First-principles data

We ran DFT (r2SCAN) on Mg8SnSi3O16 [Pm] and found that its hole eff. mass (directional harmonic avg.) is 2.194 mₑ and its median of the optical transition energies is 12.38 eV.